Calculated properties

Formula	Symmetry	Case	Functional	Remark	Work function [eV]
Cr₂V	I4/mmm	(001) slab, 4.3 Å slab	PBEsol+SOC	doubtful	3.8